{"formula": "clean Mo(110)", "case": "C atom (in C3H9Si; bonded to 3 H and Si) of the adsorbed product of the step SiMe3(NMe2) → SiMe3* + NMe2*, θ = 0.89 nm⁻²", "xc": "r2SCAN ΔSCF on r2SCAN+rVV10 geometries", "remark": "its lab check passed, but had no case like this; the product may have lower forms", "core-level C 1s binding energy (from the Fermi level, calibrated to one measured line) [eV]": 283.96}
{"formula": "α-cristobalite SiO2(101) with 4.9 Si-CH3 per nm²", "case": "surface C atom (bonded to 3 H, and to C of the adsorbate; 1.8 Å above the adsorbate-free surface's top heavy atom) beside reacted acetylacetone (enol) (turned into C6H11O2 (with CH3 from the slab, on Si)), coverage 0.61 per nm²", "xc": "r2SCAN ΔSCF on r2SCAN+rVV10 geometries", "remark": "its lab check passed, but had no case like this; other products may be lower", "core-level C 1s binding energy (from the vacuum level of the adsorbate-free surface, calibrated to one measured line) [eV]": 289.54}
{"formula": "HfO₂(001) (monoclinic, aminated, 3.8 bridging NH₂ + 3.8 bridging OH per nm²)", "case": "C atom (in C2H3O2; bonded to 3 H and C) of reacted acetic acid (split into C2H3O2 (on Hf) and H (on N)), θ = 0.95 nm⁻²", "xc": "PBEsol ΔSCF on r2SCAN+rVV10 geometries", "remark": "its lab check passed, but had no case like this; the surface is metastable, as it has a lower form; other products may be lower", "core-level C 1s binding energy (from the vacuum level of the adsorbate-free surface, calibrated to one measured line) [eV]": 289.61}
{"formula": "Si(100)-(2×1):H with H–Si–Si–H dimers", "case": "C atom (in C13H17HfO; bonded to 3 H and O) of the adsorbed product of the step Si-H* + Hf(MeCp)2Me(OMe) → Si-Hf(MeCp)2(OMe)* + CH4, θ = 0.85 nm⁻²", "xc": "r2SCAN ΔSCF on r2SCAN+rVV10 geometries", "remark": "its lab check passed, but had no case like this; the product may have lower forms", "core-level C 1s binding energy (from the vacuum level of the adsorbate-free surface, calibrated to one measured line) [eV]": 291.37}
{"formula": "Ru(0001) with one hcp-bound O atom per four top-layer Ru atoms (2×2 periodicity)", "case": "C atom (bonded to 3 H and N; C-N 1.40 Å; one of 3 alike) of intact adsorbed Al(NMe2)3, θ = 0.99 nm⁻²", "xc": "RPBE ΔSCF on r2SCAN+rVV10 geometries", "remark": "its lab check passed, but had no case like this", "core-level C 1s binding energy (from the Fermi level, calibrated to one measured line) [eV]": 284.99}
{"formula": "gaseous bis(diethylamino)silane (SiH2(NEt2)2)", "case": "C atom (bonded to 2 H, N and C; one of 4 alike), isolated molecule", "xc": "RPBE ΔSCF on r2SCAN+rVV10 geometries", "core-level C 1s binding energy (from the vacuum level, calibrated to one measured line) [eV]": 291.06, "core-level C 1s binding-energy shift (relative to C bonded to 4 H in gaseous CH4) [eV]": 0.22}
{"formula": "gaseous tetraethoxygermane (Ge(OEt)4)", "case": "C atom (bonded to 3 H and C; one of 4 alike), isolated molecule", "xc": "RPBE ΔSCF on r2SCAN+rVV10 geometries", "core-level C 1s binding energy (from the vacuum level, calibrated to one measured line) [eV]": 290.38, "core-level C 1s binding-energy shift (relative to C bonded to 4 H in gaseous CH4) [eV]": -0.46}
{"formula": "bare Cu(111)", "case": "C atom (bonded to 3 H and C; one of 2 alike) of intact adsorbed acetylacetone (enol), coverage 1.14 per nm²", "xc": "RPBE ΔSCF on r2SCAN+rVV10 geometries", "remark": "its lab check passed, but had no case like this", "core-level C 1s binding energy (from the Fermi level, calibrated to one measured line) [eV]": 284.97}
{"formula": "amorphous Al₂O₃ with 7.2 F atoms/nm²", "case": "C atom (bonded to 3 H and N; one of 2 alike) of intact adsorbed HNMe2, θ = 0.90 nm⁻²", "xc": "HSE06 ΔSCF on r2SCAN+rVV10 geometries", "remark": "its lab check passed, but had no case like this; one small patch, and a learned potential made the glass; the surface is metastable, as it has a lower form", "core-level C 1s binding energy (from the vacuum level of the adsorbate-free surface, calibrated to one measured line) [eV]": 292.50}
{"formula": "InGaZnO₄ (amorphous, bare surface)", "case": "C atom (bonded to H, N and C; one of 2 alike) of intact adsorbed pyridine, θ = 0.86 nm⁻²", "xc": "HSE06 ΔSCF on r2SCAN+rVV10 geometries", "remark": "its lab check passed, but had no case like this; one small patch, and a learned potential made the glass", "core-level C 1s binding energy (from the vacuum level of the adsorbate-free surface, calibrated to one measured line) [eV]": 292.02}
{"formula": "clean (010)-oriented NiSi surface (Pnma convention, b shorter than a and c)", "case": "C atom (bonded to 3 H and C) of intact adsorbed EtSH, θ = 0.89 nm⁻²", "xc": "r2SCAN ΔSCF on r2SCAN+rVV10 geometries", "remark": "its lab check passed, but had no case like this; the thin slab distorts; the surface is metastable, as it has a lower form; at best metastable, as a reacted form is lower; the hole is probably overscreened in this small cell", "core-level C 1s binding energy (from the Fermi level, calibrated to one measured line) [eV]": 285.17}
{"formula": "clean Ir(111)", "case": "C atom (in C4H10NSi; bonded to 2 H, N and C; one of 2 alike) of reacted SiH3(NEt2) (split into C4H10NSi (on Ir) and 3 × H (on Ir)), θ = 0.98 nm⁻²", "xc": "RPBE ΔSCF on r2SCAN+rVV10 geometries", "remark": "its lab check passed, but had no case like this; other products may be lower; the hole is probably overscreened in this small cell; a charge-transfer final state, so the main line may lie higher", "core-level C 1s binding energy (from the Fermi level, calibrated to one measured line) [eV]": 285.68}
{"formula": "clean CoSi₂(111) surface with Si–Co–Si trilayer termination", "case": "C atom (in C3H5O; bonded to 2 H and 2 C) of reacted EtCOOH (split into C3H5O (on Co and Si) and OH (on Si)), θ = 0.91 nm⁻²", "xc": "r2SCAN ΔSCF on r2SCAN+rVV10 geometries", "remark": "its lab check passed, but had no case like this; other products may be lower", "core-level C 1s binding energy (from the Fermi level, calibrated to one measured line) [eV]": 284.35}
{"formula": "clean Rh(111)", "case": "C atom (bonded to 3 H and N; one of 8 alike) of intact adsorbed Sn(NMe2)4, θ = 1.01 nm⁻²", "xc": "PBEsol ΔSCF on r2SCAN+rVV10 geometries", "remark": "its lab check passed, but had no case like this; partly dissociated, with a bond stretched by over 18%; at best metastable, as a reacted form is lower; the hole is probably overscreened in this small cell; a charge-transfer final state, so the main line may lie higher", "core-level C 1s binding energy (from the Fermi level, calibrated to one measured line) [eV]": 285.15}
{"formula": "bare NiAl(110)", "case": "C atom (bonded to 3 H and O) of intact adsorbed SiMe3(OMe), coverage 1.08 per nm²", "xc": "r2SCAN ΔSCF on r2SCAN+rVV10 geometries", "remark": "its lab check passed, but had no case like this; the hole is probably overscreened in this small cell", "core-level C 1s binding energy (from the Fermi level, calibrated to one measured line) [eV]": 286.52}
{"formula": "β-Si₃N₄(0001) termination carrying 6.0 NH₂ + 6.0 NH per nm²", "case": "C atom (in C4H10Al; bonded to 3 H and C; one of 2 alike) of the adsorbed product of the step N-H* + AlEt3 → N-AlEt2* + C2H6, θ = 0.67 nm⁻²", "xc": "PBEsol ΔSCF on r2SCAN+rVV10 geometries", "remark": "its lab check passed, but had no case like this; the product may have lower forms", "core-level C 1s binding energy (from the vacuum level of the adsorbate-free surface, calibrated to one measured line) [eV]": 288.61}
{"formula": "RuAl(110) (clean surface)", "case": "C atom (in CH3; bonded to 3 H, and to 2 Ru of the surface) of reacted SiHMe3 (split into C2H6Si (on Ru), H (on Ru) and CH3 (on Ru)), θ = 1.00 nm⁻²", "xc": "PBEsol ΔSCF on r2SCAN+rVV10 geometries", "remark": "its lab check passed, but had no case like this; other products may be lower", "core-level C 1s binding energy (from the Fermi level, calibrated to one measured line) [eV]": 283.90}